Simulation summary

Crystal	Symmetry	Case	Theory	Remark	Result
beta-Si3N4	P63/m	vacancy of N next to a vacancy of Si, charge +1, spin 1, on the N site with 3 Si at a mean 1.73 Å, about C1 symmetry, nucleus: Si with 4 N at 1.71 to 1.74 Å, 3.25 Å from the atom with the most spin, mean of 2 alike	DD-PBE0 on HSE06 geometries	-	spin-up minus spin-down electron count in the atom's Voronoi cell 0.004 electrons
WF6 adsorbed at the fluorinated (0001) face of α-Al2O3, 15.3 bridging F per square nanometre	-	coverage 0.73 per nm², intact	r²SCAN+rVV10	-	minimum non-bonding F···F separation, adsorbate to surface 2.87 Å; largest change in W-F bond length on adsorption 0.001 Å
copper	Fm-3m, cubic	hop of a single Si impurity into an adjacent Cu vacancy, 2.53 Å jump with fractional vector 0, 0.5, 0.5	RPBE + a wind-force scattering model	the same calculation in r2SCAN missed its lab check	K (= Z*w·ρ, j ∥ jump direction, negative along the electron flow) -346 uOhm cm
amorphous SiO2 with 4.1 Si-CH3 groups/nm²	-	Zr atom (bonded to 4 Cl, and to 2 O of the surface) of intact adsorbed ZrCl4, coverage 0.69 per nm²	r²SCAN ΔSCF on r²SCAN+rVV10 geometries	its lab check passed, but had no case like this; one small patch, and a learned potential made the glass; its calibration, in a metal, may not carry over; at best metastable, as a reacted form is lower; less sure for a transition metal in a compound	binding energy Eb of the zirconium 3d5/2 level with respect to the vacuum level of the surface without adsorbates (calibrated to one measured line) 187.39 eV
amorphous ternary oxide containing indium and zinc in a mole ratio of 1 to 5	-	O atom (bonded to 5 Zn; 2.92 Å from the defect) at interstitial H (charge -1; as H on metal; nearest metals Zn at 1.6 Å, In at 2.1 Å, Zn at 2.6 Å, Zn at 3.2 Å and Zn at 3.2 Å)	r2SCAN meta-GGA	such values missed their lab check; a learned potential made the glass; usually not the lowest form at this charge	¹⁷O quadrupole coupling C_Q (eQV_zz/h) 1.17 MHz; ηQ 0.39
Zn + Lu system (two neutral atoms in free space)	-	lowest electronic state found, head-on collision, by centre-of-mass energy	scalar-relativistic r²SCAN	not checked against measurements	distance of closest approach r0 at E = 1 eV 2.217 Å; distance of closest approach r0 at E = 3 eV 1.968 Å; distance of closest approach r0 at E = 10 eV 1.649 Å; distance of closest approach r0 at E = 30 eV 1.370 Å; distance of closest approach r0 at E = 100 eV 1.094 Å; distance of closest approach r0 at E = 300 eV 0.863 Å
Si(100) (2×1) reconstructed surface with every dimer atom capped by one H	-	dimethylbis(methylcyclopentadienyl)hafnium adsorbed, 1.18 nm² cell	rev-vdW-DF2//r²SCAN+rVV10	not checked against measurements; crowded by its periodic images	adsorption energy for molecular (undissociated) adsorption, negative if favorable -0.56 eV
DEZn adsorbed on clean Ta(110)	-	coverage 0.81 per nm², intact	rev-vdW-DF2	the same calculation in r2SCAN+rVV10 missed its lab check; at best metastable, as a reacted form is lower in r2SCAN+rVV10	adsorbate binding energy Eb (more negative = stronger binding) -1.60 eV